First-principles data

PET-OMAD-S (machine-learned potential) gives CuAl2-type Ta2Ni [I4/mcm] an incompressibility of 201 GPa.
DFT-LDA gives S5 Se1 Sn2 Zr1 [P3m1, trigonal] (-1.6% isotropic strain within the (0001) plane) a volume of 21.4 Å^3/atom.
PET-MAD-S 1.6+D3(BJ) (machine-learned potential) gives ZrSnSSe3 [P3m1] a frequency of the lowest Γ-point optical mode (negative values denote imaginary frequencies) of 24.37 1/cm.
HISS+SOC gives Al4 N2 P1 Sb1 [Cm, monoclinic] an electronic density of states near the Fermi level (within about 0.2 eV) of 0.249 states/eV per atom.
DFT (PBEsol) gives Ag2 Co1 Cu1 [P4/mmm, tetragonal] (remark: without LO-TO splitting) a maximum zone-center phonon frequency (no LO-TO splitting) of 223 1/cm.
r2SCAN meta-GGA predicts that chalcopyrite BeSiAs2 [I-42d] has a highest Gamma-point phonon wavenumber of the calculated cell of 555.1 1/cm.
HSE06 hybrid DFT predicts that Be5 S1 Te4 [R3m, rhombohedral] (+1% isotropic strain within the (10-10) plane) has a calculated band gap E_g of 2.32 eV.
HSE06 hybrid DFT predicts that Sn2Si2CGe3 [Amm2] (at 2 GPa) has a calculated band gap E_g of 0.00 eV.